First-principles data

crystal & symmetry & functional & result \\
\hline
TaSeTe & P3m1 & r2SCAN+SOC & electronic DOS in a window of about ±0.2 eV centered on the Fermi energy 0.610 states/eV per atom; average vF 4.613 10⁵ m/s \\
Nb4Ru5Zn & P4/mmm & r2SCAN & electronic DOS in a window of about ±0.2 eV centered on the Fermi energy 0.949 states/eV per atom \\